Crystal	System	Method	Remark	Quadrupole coupling C_Q of ⁶⁷Zn [MHz]	Field-gradient asymmetry η
amorphous In-Ga-Zn-O (In:Ga:Zn = 1:3:2)	Zn atom (bonded to 4 O; 3.31 Å from the defect) at an O vacancy (charge 0; the missing O was bonded to 1 In and 2 Ga; nearest metals Ga at 1.8 Å, In at 1.8 Å, Ga at 2.8 Å, Ga at 3.3 Å and Zn at 3.3 Å)	r²SCAN	such values missed their lab check; a learned potential made the glass	22.7	0.29